When a neutral ruthenium self-interstitial in fcc elemental ruthenium (36-atom supercell, referenced to the pure elements) is calculated with GFN1-xTB (tight binding), the defect formation energy is 5.0 eV. When a neutral Cl vacancy (site 3 of 4) in Cs2SbCl6 [I41/amd] (36-atom cell, from the pure elements) is calculated with DFT (PBEsol), the defect formation energy is 1.0 eV. When a neutral Zn-on-Pb antisite in ZnPb [Pm-3m] (32-atom cell, Pb-rich) is calculated with MACE-MPA-0 (machine-learned potential), the defect formation energy is -0.3 eV. We ran PET-OMat-S (machine-learned potential) on a neutral Se-on-Cu antisite in CuZnSe2 [R3m] (28-atom cell, from the pure elements) and found that its defect formation energy is 0.7 eV. We ran DFT (PBEsol) on a neutral As-on-Sn antisite in CdSnAs2 [R-3m] (28-atom cell, from the pure elements) and found that its defect formation energy is 0.5 eV. When a neutral hafnium-on-zirconium antisite defect in HfZrN [Pmn2<sub>1</sub>] (24-atom supercell, referenced to the pure elements) is calculated with r2SCAN meta-GGA, the defect formation energy is 0.1 eV. When a neutral vacancy on the nitrogen sublattice (site 1 of 2) in beta-trisilicon tetranitride [P6<sub>3</sub>/m] (in the silicon-rich limit, using a cell of 42 atoms) is calculated with DFT (PBE), the defect formation energy is 3.6 eV. When a neutral vacancy on the nitrogen sublattice (site 1 of 4) in GeSi<sub>2</sub>N<sub>4</sub> [Cc] (28-atom supercell, referenced to the pure elements) is calculated with RPBE+D3 (remark: doubtful: it includes the strain energy of another functional's geometry), the defect formation energy is 3.8 eV. We ran PBE+D3(BJ) on a neutral vacancy on the hafnium sublattice (next to 3 S and 3 Se) in HfSSe [Cm] (27-atom supercell, referenced to the pure elements) and found that its defect formation energy is 6.4 eV. When a neutral sulfur-on-molybdenum antisite defect in TiMoS<sub>2</sub>Se<sub>2</sub> [P-6m2] (24-atom supercell, referenced to the pure elements) is calculated with PBE+D3(BJ), the defect formation energy is 4.4 eV. When a neutral vacancy on the phosphorus sublattice in TaNbAsP [Imm2] (36-atom supercell, referenced to the pure elements) is calculated with MACE-MPA-0 (machine-learned potential), the defect formation energy is 3.8 eV. We ran DFT (PBE) on a neutral indium self-interstitial in In<sub>6</sub>Al [C2/m] (in the aluminum-rich limit, using a cell of 35 atoms) and found that its defect formation energy is 0.6 eV. We ran DFT (PBEsol) on a neutral vacancy on the nitrogen sublattice (next to 2 Ge and 1 Si) in Ge<sub>3</sub>Si<sub>3</sub>N<sub>8</sub> [R3] (28-atom supercell, referenced to the pure elements) (remark: doubtful: it includes the strain energy of another functional's geometry) and found that its defect formation energy is 3.3 eV. When a neutral H interstitial in wurtzite ZnS [P63mc] (under -0.5% of biaxial strain in the (0001) plane, 36-atom cell, Zn-rich) is calculated with DFT (PBE), the defect formation energy is 2.4 eV. When a neutral vacancy on the sulfur sublattice (site 2 of 3) in Zr<sub>2</sub>S<sub>3</sub>Se [P-3m1] (36-atom supercell, referenced to the pure elements) is calculated with PBE+D3(BJ), the defect formation energy is 3.5 eV. We ran DFT (PBE) on a neutral vacancy on the tantalum sublattice in TaNb<sub>2</sub>N<sub>3</sub> [P-6m2] (24-atom supercell, referenced to the pure elements) (remark: doubtful: it includes the strain energy of another functional's geometry) and found that its defect formation energy is 3.5 eV.